Simulation summary

According to MACE-MPA-0 (machine-learned potential), a tetragonal Hf-Nb-Mn compound HfNbMn2(110) slab in P4/mmm (8.7 Å thick) has a surface energy of 2.0 J/m².
According to HSEsol, monoclinic lanthanum platinum palladium phosphide La2Pt6Pd2P in Cm has a density of states within about 0.4 eV of the Fermi level of 0.354 states/eV per atom.
According to PBEsol+DMFT, a neutral vacant Cr site (VCr) in tetragonal Ti-Cr-Co compound TiCrCo2 in P4/mmm (32-site supercell) has a largest lasting moment of a d shell in the paramagnet of 3.124 μB and a largest instantaneous moment of a d shell of 3.469 μB.
At the r2SCAN+SOC level, a monoclinic V-Au compound VAu(010) slab in P2_1/m (4.1 Å thick) shows a density of states within about 0.2 eV of the Fermi level of 0.510 states/eV per atom.
According to PET-OMAD-S (machine-learned potential), a trigonal calcium copper arsenide CaCu2As2(11-20) slab in P-3m1 (6.0 Å thick) has a surface energy of 0.8 J/m².
According to r2SCAN+SOC, cubic Rb3Bi in Fm-3m (remark: doubtful: it includes the strain energy of another functional's geometry) has a formation energy of -0.5 eV per atom.
At the HSE06 level, a tetragonal sodium chromium oxide Na2CrO4(100) slab in I-42m (5.5 Å thick) shows a surface energy of 0.2 J/m².
According to HSE06, Cl substituting for S (5-fold site) in LaAuS2 in Pbcm (1 in 16) has a substitution energy of 0.6 eV.